Calculated properties

LDA run on tetragonal CuRhTi₆(100) slab in No. 139, film thickness 4.3 Å finished: E_vac − EF = 3.68 eV
PBEsol run on Na3GaI4 in I4/mmm, neutral Na vacancy (site 1 of 2), 32-atom cell, from the pure elements finished: formation energy E_f = 2.44 eV
r2SCAN run on orthorhombic SnGa₂ZnSr in No. 44, neutral Sn interstitial, 25 atoms/cell finished: N(E) within ~0.4 eV of EF = 0.288 states/eV per atom
PBEsol run on Ba2P in Fd-3m, (001) surface, 13.1 Å film finished: E_vac − EF = 2.32 eV